DFT results

When SrFe$_{3}$Si$_{2}$ [#74] is calculated with PBE, the energy of formation is -0.23 eV/atom.
When LuAl3C3 [P63/mmc] is calculated with HSE06, the calculated smallest direct gap is 2.022 eV.
When ordered Sn$_{0.2}$Si$_{0.8}$C [#160] (shear strain of +4.5% between the [1$\bar{1}$00] and [0001] directions) is calculated with LAK, the calculated band gap is 1.56 eV.
When ordered Ta$_{0.5}$Nb$_{0.5}$P [#44] is calculated with PBE (remark: doubtful: the k-mesh, or the interpolation on it, may be too coarse; without LO-TO splitting), the top optical phonon is 393 cm-1.
We ran WC on CaCu5-type GdCo$_{5}$ (-1.5% uniaxial deformation along [0001]) and found that its calculated band gap is 0.00 eV.
When β-Si$_{3}$N$_{4}$ (+1.5% uniaxial deformation along [0001]) is calculated with PBE, the lattice constant a is 7.640 Å, the lattice constant c is 2.969 Å, the density is 3.104 g/cm³, the mean distance to the nearest neighbour is 1.744 Å, the shortest distance from N to its first shell of neighbours is 1.742 Å and the longest distance from N to its first shell of neighbours is 1.759 Å. Experimentally, unstrained Si3N4 (β, P63/m) has a = 7.604 Å (X-ray diffraction) and a density of 3.187 g/cm³ (X-ray density).
When Sc3AlN4 [P-43m] (+1.5% uniaxial strain along [110], other dimensions held) is calculated with SevenNet-0+D3(BJ) (machine-learned potential), the energy relative to the unstrained cell is 2.183 meV/atom and the uniaxial stress, positive in tension is 3.485 GPa.
When VOCl [#59] (-0.8% (001) biaxial strain) is calculated with LDA, the net moment is 0.67 μB/atom.
When Si$_{3}$CGe$_{2}$ [#8] (+2% (010) biaxial strain) is calculated with PBEsol (remark: doubtful), the energy relative to the unstrained cell is 7.845 meV/atom.
When WMoS$_{3}$O [#44] is calculated with CHGNet 0.3.0 (machine-learned potential) (remark: doubtful), the highest zone-centre vibration of the computed cell is 527.8 cm⁻¹.
When Pb$_{3}$Zr$_{2}$TiO$_{9}$ [#6] is calculated with PBE, the calculated smallest direct gap is 2.709 eV.
When AlB$_{2}$N$_{2}$P [#8] (-1.5% uniaxial deformation along [001]) is calculated with PBE+D3(BJ), the mean transverse strain is -0.032 %.
When Cd2Si2Sb3I3 [Cm] (on the lattice of Cd2Si2As3I3) is calculated with LDA, the density of states within about 0.2 eV of the Fermi level is 0.350 states/eV per atom.
We ran PBE on μ-Nb$_{7}$Co$_{6}$ (-0.75% (0001) biaxial strain) and found that its strain normal to the (0001) plane is 0.626 %.
When AuCu3-type LaPd$_{3}$ is calculated with PBE (remark: without LO-TO splitting), the top optical phonon is 147 cm-1.
When ordered MgS$_{0.5}$Te$_{0.5}$ [#156] is calculated with PET-OMat-S (machine-learned potential), the energy of formation is -1.09 eV/atom.